DFT results

r2SCAN predicts that the HgZn2S2Se(11-20) surface (space group R3m, No. 160) (9.8 Å film) has an E_surf of 0.23 J/m^2. HSE06 gives the (0 1 0) face of iron carbide Fe2C (space group Pbcm, No. 57) (4.9 Å film) a magnetization M of 1.59 μB per atom. HSE06 gives F incorporated on the O sublattice (1-fold site) in strontium iron chromium oxide SrFeCr2O8 (space group P-3, No. 147) (1 in 24) (remark: doubtful: the cells may be in different spin or electronic states, so their differences needn't come from the stated change) an energy of substitution of -2.55 eV. HISS predicts that the (0 0 1) face of lead cadmium sulfide Pb4CdS5 (space group I4/m, No. 87) (11.7 Å film) has a calculated min. direct gap of 2.483 eV. PBEsol gives a neutral missing Ru atom (12-fold site) in yttrium ruthenium arsenide YRu6As4 (space group P-6m2, No. 187) (33-atom cell, from the pure elements) a defect formation energy of 0.69 eV. optB88-vdW gives the palladium thallium chloride PdTl2Cl6 (space group Fm-3m, No. 225) a Voigt–Reuss–Hill shear modulus of 9.97 GPa, a modulus of elasticity (Hill average) of 26.11 GPa, a second-order elastic constant C11 of 31.81 GPa, a second-order elastic constant C12 of 18.29 GPa and a second-order elastic constant C44 of 12.94 GPa. r2SCAN predicts that a (001) film of LuSn2 (about 8 Å thick) has a D(E) averaged from about 0.2 eV below to about 0.2 eV above E_F of 0.453 states/eV per atom. WC gives the (0 0 1) face of barium magnesium sulfide BaMgS2 (space group Pmmn, No. 59) (9.4 Å film) a calculated min. direct gap of 2.131 eV.